Computed values

According to r2SCAN+U, V3O2F5 (Immm) has an electron effective mass along the b axis of 0.69 m₀ and an electron mass parallel to the a-axis of 2.8 m₀.

According to r2SCAN, NaLiHfF6 (P-31c) has an energy above the convex hull of 35 meV/atom, an E_coh of 5.24 eV per atom, a density of 4.56 g cm⁻³ and a heat of formation with spin-orbit effects included of -3.651 eV per atom.